Q: What does rMS-RPBEl give for a (110) film of InP (about 10 Å thick, with Sb for the outermost P)?
A: The ionization potential is 4.2 eV.